{"compound": "Co(tmeda)(C2H5)Cl(ads) + H(ads) → Co(tmeda)Cl(ads) + C2H6(ads) on Co(0001)", "system": "tmeda: tetramethylethylenediamine", "method": "rev-vdW-DF2", "remark": "the barrier may be far too high, as the path may not begin at the reactant's lowest pose; further bonds break past the saddle", "Co-C distance in the transition state (breaking bond) [Å]": 2.04, "C-H distance in the transition state (forming bond) [Å]": 1.46, "magnitude of the transition state's imaginary frequency (rigid slab) [cm-1]": 678, "net Bader charge on the adsorbate in the transition state [e]": 0.10, "zero-point correction to the forward barrier [eV]": 0.07}